Compound & Symmetry & Case & Method & Remark & Result \\
\hline
the gas-phase dissociative electron attachment e⁻ + Al(O)Me → AlO + CH3⁻ & - & - & CCSD(T)//ωB97X-D3(BJ) & not checked against measurements & 0 K thermochemical limit for the reaction 3.07 eV \\
silicon–krypton neutral-atom pair in isolation & - & screened-to-unscreened ratio of the internuclear potential, for the lowest state found & scalar-relativistic r2SCAN & not checked against measurements & interatomic screening function at 1.1 Å separation 0.0111; interatomic screening function at 1.2 Å separation 0.00830; interatomic screening function at 1.3 Å separation 0.00610; interatomic screening function at 1.4 Å separation 0.00444; interatomic screening function at 1.5 Å separation 0.00320; interatomic screening function at 1.6 Å separation 0.00230 \\
(001)-oriented polar orthorhombic Hf0.5Zr0.5O2 (space group Pca2_1) between short-circuited (110)-oriented molybdenum electrodes & - & 8 cation planes thick, ordered alloy, bcc Mo strained to fit the film, abrupt single-domain model, polarization counted from cubic fluorite, with 1/2 O removed and 1/2 N added for each outermost cation at its top interface, polarized away from the top interface, at the interface that the polarization points away from & r2SCAN+rVV10 & not checked against measurements & number of contacts from film N to electrode Mo, normalized by interface area 11.4 per nm²; shortest N(film)–Mo(electrode) distance 2.07 Å; mean contact distance d(N_film–Mo_electrode) 2.15 Å; number of contacts from film O to electrode Mo, normalized by interface area 11.4 per nm²; shortest O(film)–Mo(electrode) distance 2.08 Å; mean contact distance d(O_film–Mo_electrode) 2.22 Å \\
gaseous TiFCl3 & - & name: trichlorofluorotitanium & PBE0-D3(BJ)//ωB97X-D3(BJ) & - & vertical ionization energy 11.60 eV \\
gaseous YO(OH)⁻ & - & doublet, anion of: hydroxooxoyttrium & ωB97X-D3(BJ) & - & zero-point vibrational energy 0.383 eV \\
HfCp(NMe2)3 adsorbed on W(110), with half a layer of O in threefold hollows (2×1) & - & molecularly adsorbed at 0.88 per nm² & r2SCAN+rVV10 & at best metastable, as a reacted form is lower in r2SCAN+rVV10 & energy cost of deforming the surface to its adsorbed geometry 0.73 eV; energy cost of distorting the adsorbate from its free geometry to its adsorbed geometry 2.56 eV; adsorbate-slab interaction energy, excluding deformation energies -4.97 eV; E_ads,nl (nonlocal dispersion part of the adsorption energy) -1.41 eV \\
the aqueous cleavage of the B-O bond of B(OH)2-OSi(OH)3 (a cluster model of borosilicate glass) by H2PO4⁻ & - & 3 further explicit waters, etchant at 1 mol/L, associative path & LC-ωPBE-D3(BJ)/SMD//B3LYP-D4 & this method missed its lab check & free energy of the pre-reaction complex with respect to the isolated reactants at 25 °C -4.3 kJ mol⁻¹; Gibbs free energy of the first transition state (B-O bond formation) relative to the separated reactants at 25 °C 20.2 kJ mol⁻¹; Gibbs free energy of the first intermediate (adduct) relative to the separated reactants at 25 °C 4.7 kJ mol⁻¹; relative free energy at 25 °C of the adduct formed as the second intermediate, with the sum of the isolated reactants set to zero 30.6 kJ mol⁻¹; Gibbs free energy of the product complex relative to the separated reactants at 25 °C 8.2 kJ mol⁻¹ \\
hcp ruthenium metal & No. 194 & S_Ru center & DFT-PBEsol & this method missed its lab check & minimum principal component of the elastic dipole tensor (positive = expansive) 0.6 eV; intermediate principal elastic dipole component (sign convention: positive = expansive) 0.6 eV; elastic dipole tensor, max. principal value (> 0 for expansion) 5.4 eV \\
SiCl2 on clean CoSi2(111) with a Si-Co-Si trilayer termination & - & molecularly adsorbed at 0.91 per nm² & r2SCAN+rVV10 & - & nearest adsorbate Si–surface Si bond distance 2.39 Å; d_min(Si_ads-Co_surf) 2.19 Å; largest change in d(Si–Cl) from the free to the adsorbed molecule -0.024 Å \\
Ag_3 on single-layer WS2 & - & putative global minimum, unreacted with the surface & r2SCAN+rVV10 & this method missed its lab check & energy gain per atom on clustering of isolated adatoms (positive if clustering is favorable) 0.78 eV; detachment energy of one atom to an isolated adatom 1.16 eV; E_f/atom, referenced to the bulk metal 1.69 eV; mean adsorption energy per atom relative to free atoms (positive = exothermic) 1.48 eV \\
amorphous In-Zn oxide (In:Zn = 1:3) & - & O atom (bonded to 2 In and 2 Zn; 2.90 Å from the defect) at an O vacancy holding one H (charge -1; as H on metal; the missing O was bonded to 1 In and 3 Zn; nearest metals Zn at 1.9 Å, Zn at 2.0 Å, Zn at 2.1 Å, In at 2.1 Å and Zn at 3.0 Å) & DFT-r2SCAN & not checked against measurements; a learned potential made the glass; it may ionize in a larger cell; metals trap two of the electrons, and in HSE06 such forms are almost never as stable as charge +1; without the cell's charged background, about 0.2 eV higher per unit of positive charge; with the core hole its sign may differ & initial-state chemical shift of the O 1s binding energy from its mean in the defect-free film 0.12 eV; O 1s BE shift (initial state only, same atom, defective minus pristine) 0.14 eV \\
the gas-phase dissociation HfMe3 → HfMe2 + CH3 & - & - & B2GP-PLYP-D3(BJ)//ωB97X-D3(BJ) & not checked against measurements; the spin-orbit correction may lower a closed shell slightly too much & BDE at 0 K 3.05 eV \\
formation of RhH(CH3)Cl(PF3)2 from RhCl(PF3)2 and CH4 by gas-phase oxidative addition & - & - & ωB97X-D3(BJ) & - & ΔS‡(298 K, 1 bar) relative to separated reactants on the singlet surface -137.3 J/(mol K); ΔE_ZPE (singlet TS minus separated reactants) -3.3 kJ mol⁻¹ \\
amorphous Ta2O5 with 4.7 OH per nm², carrying the product of O-H* + Ru(dmbd)(CO)3 → O-Ru(CO)3(dmbd·H)* & - & reaction Ru(CO)3(dmbd·H)* + H2 → RuH(CO)3* + dmbd·H2, 1.27 nm² slab cell, gas phase at 10 Pa & transition-state theory on rev-vdW-DF2//r2SCAN+rVV10 & not checked against measurements; a higher saddle may lie on the way; one patch of a glass that a learned potential made; the precursor's own reaction is doubtful; the slab has a lower form & log10(r_net / s⁻¹) per site at 150 °C, competing reactions neglected -6.4; log10(r_net / s⁻¹) per site at 250 °C, competing reactions neglected -4.6; log10(r_net / s⁻¹) per site at 350 °C, competing reactions neglected -3.4; log10(r_net / s⁻¹) per site at 450 °C, competing reactions neglected -2.5 \\
tricarbonyl(1,3-cyclohexadiene)ruthenium adsorbed on bare RuO2(110) & - & coverage 0.85 per nm², intact & vdW-DF2 & partly dissociated, with a bond stretched by over 18% & d_min(C_ads-O_surf) 1.34 Å \\
reaction MoH2Cp2(g) + 7 CH3OH(g) → Mo(s) + 7 CO(g) + 10 CH4(g) & - & - & CCSD(T) with measured sublimation enthalpies & - & change in enthalpy on reaction, ΔH, at 298 K -4.12 eV \\
gas-phase reaction InH2(NMe2) → InH + HNMe2 & - & - & transition-state theory on r2SCAN-D4//PBE0-D3(BJ) & not checked against measurements & base-10 logarithm of the high-pressure limiting rate constant (in s⁻¹) at 200 °C -5.8; base-10 logarithm of the high-pressure limiting rate constant (in s⁻¹) at 300 °C -2.3; base-10 logarithm of the high-pressure limiting rate constant (in s⁻¹) at 400 °C 0.1 \\
interstitial oxygen in amorphous indium gallium zinc oxide (In:Ga:Zn = 4:2:3) & - & charge 0, as a peroxide ion, with O bonded to Zn at 1.91 Å, In at 2.18 Å, and O bonded to In at 2.22 Å, In at 2.28 Å, In at 2.31 Å & DFT-r2SCAN & a learned potential made the glass & O–O bond distance 1.503 Å; harmonic frequency of the defect's highest localized mode with the host clamped 864 cm⁻¹; avg. Bader charge per atom of that O -0.72 e \\
arsenic–niobium neutral-atom pair in isolation & - & pair energy minus the sum of the isolated-atom energies, lowest state found & scalar-relativistic PBE0 & not checked against measurements & pair potential V(r) at r = 2.2 Å -3.031 eV \\
alpha-quartz silicon dioxide & No. 154 & N_O–Al_Si center, q = +1, S = 1/2, approximately C1 symmetry & DFT-HSE06 & - & total spin population on the Al atoms 0.00 electrons; total spin population on the N atoms 0.67 electrons; total spin population on the O atoms 0.32 electrons; total spin population on the Si atoms 0.01 electrons \\
hydrogen–cobalt neutral-atom pair in isolation & - & lowest electronic state found, positive when Co carries the partial positive charge & scalar-relativistic r2SCAN & - & dipole at 0.25 Å internuclear separation 0.45 D; dipole at 0.3 Å internuclear separation 0.53 D; dipole at 0.35 Å internuclear separation 0.62 D; dipole at 0.4 Å internuclear separation 0.87 D; dipole at 0.45 Å internuclear separation 0.95 D; dipole at 0.5 Å internuclear separation 1.02 D \\
NH2/NH-terminated β-Si3N4(0001) (6.0 and 6.0 nm⁻², respectively) & - & reaction N-H* + AlMe2(OiPr) → N-AlMe2* + iPrOH (first ligand exchange), 1.50 nm² supercell & transition-state theory on HSE06-D3(BJ)//r2SCAN+rVV10 with a ωB97M-V cluster correction & r2SCAN+rVV10 missed its lab check on barriers; the products lie above the transition state & log10 of the rate constant (s⁻¹) for reaction from the adsorbed state at 100 °C -1.9; log10 of the rate constant (s⁻¹) for reaction from the adsorbed state at 200 °C 1.2; log10 of the rate constant (s⁻¹) for reaction from the adsorbed state at 300 °C 3.2; log10 of the rate constant (s⁻¹) for reaction from the adsorbed state at 400 °C 4.6 \\
gaseous B(NHMe)3 & - & name: tris(methylamino)borane & ωB97M-V without VV10//ωB97X-D3(BJ) & not checked against measurements & orientationally averaged static electronic polarizability 11.9 Å3 \\
an O vacancy holding one H in amorphous In-Ga-Zn oxide (In:Ga:Zn = 2:1:2) & - & mean over sites & DFT-HSE06 & a learned potential made the glass; not checked against measurements; the RPA puts such levels lower in energy; leaves out sites that trap nothing, so probably too deep for the whole film; some of its traps are shallow in r2SCAN, and may ionise in a larger cell & (+/−) charge transition level below the CBM -0.81 eV; EC − ε(+1/-1) after any downhill hop in each charge state -0.96 eV \\
Ni(CH2CHCH2) adsorbate on the Al/Ni-terminated NiAl(110) facet & - & - & rev-vdW-DF2 & - & nearest-neighbour distance from adsorbate Ni to surface Ni 2.35 Å; d_min(Ni–Al), adsorbate Ni to surface Al 2.46 Å; d_max(Ni-C) within the adsorbate 2.07 Å; d_max(C-H) within the adsorbate 1.10 Å; C–C bond length in the adsorbate 1.41 Å \\
Co-for-Pt substitution in a freestanding 1T-phase PtSe2 monolayer & - & - & DFT-HSE06 & such sites, shapes and spins missed their lab check & d_min(Co–Se) in charge state 0 2.45 Å; Bader charge on Co (q = 0) 0.73 e; μ_spin, net, at charge -1 0.0 μB; d_min(Co–Se) in charge state -1 2.41 Å; Bader charge on Co (q = -1) 0.62 e \\
gas-phase dissociative electron attachment e⁻ + AlCl(NMe3) → AlCl⁻ + NMe3 & - & - & r2SCAN-D4//ωB97X-D3(BJ) & not checked against measurements & 0 K thermochemical limit for the reaction 0.34 eV \\
Ti(NH)F4 adsorbate on the N/Ti-terminated TiN(100) facet & - & - & rev-vdW-DF2 & - & adsorbate N–H bond length 1.02 Å \\
AlH(CH3)2Br* → Al(CH3)2Br* + H* on Al/Sc-terminated Al3Sc(111) & - & - & optB88-vdW//rev-vdW-DF2 & this method puts whole depositions too far uphill & ΔE_rxn (species adsorbed separately) -0.21 eV \\
amorphous form of InGaZnO4 & - & In atom (with a share of the trapped electrons; neighbours O at 2.15, 2.20 and 2.22 Å; nearest metal In at 2.85 Å; 2.95 Å from the defect) at interstitial H (charge -1; as a hydroxyl; nearest metals Ga at 2.7 Å, In at 2.8 Å, In at 2.8 Å, Zn at 2.9 Å and In at 2.9 Å) & DFT-r2SCAN & a learned potential made the glass; it may ionize in a larger cell; metals trap two of the electrons, and in HSE06 such forms are almost never as stable as charge +1 & increase in s-electron count within the atomic sphere relative to the same atom without the defect 0.21 \\
niobium disilicide & No. 180 & freestanding 0.66 nm (0001) film, 3 monolayers, 300 K, transport along [11-20] & RPBE on rescaled r2SCAN geometries & not checked against measurements & width-normalized ballistic conductance at ΔEF = -0.2 eV 5.77 G₀/nm; width-normalized ballistic conductance at ΔEF = -0.1 eV 4.33 G₀/nm; width-normalized ballistic conductance at ΔEF = +0.1 eV 4.98 G₀/nm; width-normalized ballistic conductance at ΔEF = +0.2 eV 5.40 G₀/nm \\
the fcc Ir(111) / D023 Al3Zr(114) junction & - & listed from the bottom up, matched at 28:3 surface cells, strained by up to 1.4%, each crystal's close-packed rows turned from the last one's by 13° & LAK + Landauer transport & the same calculation in r2SCAN missed its lab check on sharp joins of pure metals; an idealized interface & Sharvin-corrected specific resistance 1.98 fΩ m²; mean electron reflectance for upward incidence from the lower Ir 85.0 %; R̄ for electrons incident from the upper Al3Zr 26.4 %; Landauer conductance per unit area 0.2806 ×10¹⁵ S/m² \\